With r2SCAN+rVV10, we obtain for a slab model of the monoclinic Hf0.5Zr0.5O2 (110) surface (P21/c, free-standing, 8 cation layers) (Hf and Zr in alternate planes, with 1 × (O replaced by 2 Cl) on each face per 38 Å² cell) (remark: not checked against measurements) a spacing between cation layers 7 and 8 (counted from the face with the higher vacuum level) of 1.447 Å.